Computed values

r2SCAN meta-GGA gives cubic barium plumbate (Pm-3m) a bulk modulus B of 120 GPa.

SevenNet-l3i5 (machine-learned potential) gives Hf<sub>2</sub>O<sub>9</sub>Sr<sub>3</sub>Zr (P4/mmm) (biaxial ε<sub>∥</sub> = -3%, (001) plane) a mean atomic volume of 13.7 Å3/atom.

DFT-LDA gives N<sub>3</sub>Sc<sub>2</sub>Y (P4/mmm) (biaxial ε<sub>∥</sub> = +0.75%, (100) plane) a strain energy E<sub>s</sub> of 1.725 meV atom⁻¹ and a half-trace of the in-plane stress tensor (compression negative) of 3.361 GPa.

MACE-MPA-0 (machine-learned potential) predicts that IrPd<sub>3</sub>Ti<sub>4</sub> (P4/mmm) has a frequency of the lowest Γ-point optical mode (negative values denote imaginary frequencies) of -87.75 1/cm.